We ran r2SCAN+rVV10 on Ru substituting for Ir (site 3 of 4) in V2IrCoGe2 (Pm) (1 in 8) and found that its substitution energy is 1.27 eV.
When an iron dopant on a nickel site in δ-Al3Ni2 (1 in 18) is calculated with HSE06, the substitution energy is 2.58 eV.